DFT results

formula; case; theory; remark; shortest H-Si distance from the solute [Å]; shortest H-Ni distance from the solute [Å]; Bader charge of the hydrogen solute [e]; atomic volume of the H solute (Voronoi) [Å³]
interstitial H at the coincidence interface of Si-terminated NiSi2(111) with O-terminated α-quartz SiO2(0001); energetically preferred site, 0.88 nm² of interface per solute atom, 7:4 surface cells matched at 19.1°, mismatch strain of 2.4% and 2.4% taken up by SiO2; r²SCAN; "an idealized interface, with no sites tried inside the SiO2; the partner has distorted"; 1.61; 1.62; -0.62; 12.1